r2SCAN+U run on VAsO4 (I41md) finished: density ρ = 5.37 g/cm³, energy above the lowest-energy combination of other phases = 22 meV per atom
DFT (r2SCAN) run on MgBa4O5 (Cmc21) finished: density ρ = 5.41 g/cm³, energy above the lowest-energy combination of other phases = 71 meV per atom, E_coh per atom = 5.14 eV per atom